Q: What does HSE06 hybrid DFT give for ordered CdTe0.5Se0.5 in P-4m2 (remark: doubtful: it includes the strain energy of another functional's geometry)?
A: The CdTe–CdSe mixing energy (F-43m endmembers as reference) is 15.14 meV atom⁻¹.